Simulation summary

tetragonal Ag2FBr (P4/mmm)
functional: PET-MAD-S 1.6 (machine-learned potential)
volume: 19.8 Å³/atom

FeSi-type RuSi (P213)
functional: PET-OMAD-S (machine-learned potential)
volume: 12.9 Å³/atom

AlPN2, isolated sheet
functional: DFT (r2SCAN)
m_e*: 0.30 m0

monoclinic HfTa3Si4 (Pm)
functional: PET-OMAD-S (machine-learned potential)
formation energy per atom: -0.62 eV per atom